Calculations on substitutional technetium on the gallium site in ZnGaInO4 [P2/m] (Ga and Zn ordered in rows, charge +3, spin 1/2, about Cs symmetry, nucleus: Ga with 4 O at 1.84 to 1.91 Å, 3.3 Å from the atom with the most spin) with PBEsol on HSE06 geometries yield a ⁶⁹Ga quadrupolar coupling constant CQ of 11.0 MHz and a net unpaired spin inside the atomic Voronoi polyhedron of 0.008 electrons.